{"formula": "Al/Ru-terminated RuAl(110) with one Ru atom 2.1 Å below the surface replaced by Br", "xc": "RPBE on rescaled rev-vdW-DF2 geometries", "remark": "the same calculation in rev-vdW-DF2 missed its lab check on pure metals", "energy to replace one ruthenium atom with bromine, referred to gaseous HBr less half a molecule of H₂ and to solid ruthenium [eV]": 3.70, "ΔE_seg (this site minus the equivalent site at 4.2 Å depth) [eV]": -0.34}
{"formula": "a-SiO₂ with 4.1 F/nm²", "case": "ligand transfer F* + AlH(CH3)2 → H* + AlF(CH3)2, which hands H to a top Si atom (originally bonded to 3 O and 1 F), 1.45 nm² cell", "xc": "HSE06-D3(BJ)//r²SCAN+rVV10", "remark": "not checked against measurements; one patch of a glass that a learned potential made; the surface is metastable, as it has a lower form", "adsorption energy of the reactant in the initial state, negative when bound [eV]": -0.71, "E_rxn, isolated reactants to isolated products [eV]": -0.51, "energy of reaction from the isolated reactants to the adsorbed products, without desorption [eV]": -0.76, "E_des(product) [eV]": 0.25}
{"formula": "hydroxylated monoclinic HfO2(-111), with 2.3 terminal OH and 2.3 bridging OH per nm²", "case": "reaction O-Hf(NMe2)3* + O → O-HfO(NMe2)2* + NMe2 (ligand's substitution by a radical; following O-H* + Hf(NMe2)4 → O-Hf(NMe2)3* + HNMe2; the grafted Hf is bonded to two O of the surface), 1.31 nm² cell", "xc": "r²SCAN+rVV10", "ZPE contribution to the overall reaction energy, with reactants and products both at infinite separation [eV]": -0.11}
{"formula": "gas-phase ligand exchange Rh(Me-amd)(CO)2 + SiH2Cl2 → RhCl(CO)2 + SiH2ClN(C(CH3)(NCH3))(CH3)", "case": "Me-amd: N,N'-dimethylacetamidinate", "xc": "transition-state theory with Eckart tunneling on ωB97M-V//ωB97X-D3(BJ)", "remark": "not checked against measurements; a lower saddle may exist", "decadic logarithm of the fraction of reactive collisions in the infinite-pressure limit at 100 °C": -9.6, "decadic logarithm of the fraction of reactive collisions in the infinite-pressure limit at 200 °C": -9.1, "decadic logarithm of the fraction of reactive collisions in the infinite-pressure limit at 300 °C": -8.7, "decadic logarithm of the fraction of reactive collisions in the infinite-pressure limit at 400 °C": -8.4}
{"formula": "NH₂O⁻-induced Si–H bond rupture in Si(SiH₃)F₂-H (a molecular model of silicon) in aqueous media", "case": "3 further explicit waters, etchant at 1 mol/L, an alternative to the lowest path found, associative path", "xc": "r²SCAN-D4/SMD//B3LYP-D4", "remark": "this method missed its lab check; rough, as a constrained structure stands in for a saddle", "overall free-energy barrier ΔG‡ (25 °C, largest climb from the reactants or any earlier minimum) [kJ mol⁻¹]": 39.8}
{"formula": "indium gallium oxide (amorphous, 1 In per 2 Ga)", "case": "O atom (bonded to 2 In and 1 Ga; 2.97 Å from the defect) at an O vacancy with one H 2.7 Å away (charge -1; as H on metal; the missing O was bonded to 1 In and 2 Ga; the metals nearest to the vacant site are Ga at 0.8 Å, In at 2.3 Å, Ga at 2.8 Å, Ga at 3.2 Å and Ga at 3.5 Å)", "xc": "HSE06 on r²SCAN geometries", "remark": "such values missed their lab check; a learned potential made the glass; metals trap two of the electrons, and in HSE06 such forms are almost never as stable as charge +1; the sign means little, as η is near 1", "C_Q (e²qQ/h) of ¹⁷O [MHz]": 4.91}
{"formula": "substitutional Ga on the As site near the interface of Al₂O₃ on In₀.₅Ga₀.₅As(110)", "case": "0.7 Å into the In0.5Ga0.5As from interface 1, the upper (110) face of In0.5Ga0.5As against Al2O3, at a site bonded to 1 Al + 2 Ga + 1 In", "xc": "HSE06", "remark": "one site in one model; one charge is only metastable; includes a wider rearrangement of the stack; this method missed its lab check; includes rebonding", "E_T,vert(+2→+1) − E_V(In₀.₅Ga₀.₅As) [eV]": 0.76, "E(q = +1, geometry of q = +2) − E(q = +1, relaxed geometry) [eV]": 0.82, "total mass-weighted displacement, +2/+1 [amu^½ Å]": 9.3}
{"formula": "SiF2 adsorbed on bare monoclinic ZrO2(-111)", "case": "coverage 0.75 per nm², intact", "xc": "r²SCAN+rVV10", "remark": "electrons probably enter the slab's conduction band, so it's sensitive to the cell and method; a bond of the surface opens", "net QTAIM charge of the adsorbate [e]": 1.60, "VL shift upon adsorption [eV]": 0.37}
{"formula": "the reaction Rh(acac)(cod)* → Rh(CH3C(O)CHC(CH2)O)(cod)* + H* on Rh(111) precovered with 23.5 B per nm²", "case": "1.57 nm² cell, acac: acetylacetonate, cod: 1,5-cyclooctadiene", "xc": "harmonic transition-state theory on optB88-vdW//rev-vdW-DF2", "remark": "the same calculation in rev-vdW-DF2 missed its lab check on clean surfaces' barriers; the layer has a lower arrangement that the search missed; the surface itself rearranges; the search may have missed a lower arrangement of the layer; may be too fast, as any rise to the separated fragments isn't counted", "reactive sticking coefficient at 300 °C (log10)": 0.0}
{"formula": "cubic Si", "sg": "Fd3̄m, cubic", "case": "perfect 60° dislocation with an interstitial Pt at its core,, Burgers vector 1/2⟨110⟩, line along ⟨110⟩, glide plane (111), core structure: glide set, with a 5/7 ring and its core atoms paired along the line, one defect per 15.4 Å of line", "xc": "HSE06 on r²SCAN geometries", "remark": "the same calculation in r2SCAN missed its lab check", "dislocation binding energy for a Fermi level 0.23 eV above the valence band maximum, positive if attractive [eV]": 1.42, "dislocation binding energy for a Fermi level 0.73 eV above the valence band maximum, positive if attractive [eV]": 1.42}
{"formula": "the reaction SiH2Cl2* → SiH2Cl* + Cl* on Si-terminated CoSi2(111) precovered with 9.0 Cl per nm²", "case": "1.12 nm² cell", "xc": "RPBE//rev-vdW-DF2", "remark": "the barrier may be too high, as the path starts above the reactants' lowest state; may include a further rebuilding of the surface", "transition-state energy relative to the gas-phase reactant [eV]": 5.25}
{"formula": "InAs(110) clean surface", "case": "reaction Zn(C2H5)2(g) → ZnC2H5* + C2H5* (dissociative adsorption; ZnC2H5 goes to the As atom and C2H5 to the In atom) at two bonded surface atoms (bare In and bare As), 1.57 nm² cell", "xc": "RPBE//r²SCAN+rVV10", "remark": "r2SCAN+rVV10 missed its lab check on barriers", "activation barrier relative to the adsorbed state [eV]": 0.27, "energy of the transition state above the separated reactants [eV]": 0.69, "activation energy of the reverse reaction [eV]": 0.78, "overall energy barrier (largest rise from any state to a later one) [eV]": 0.69}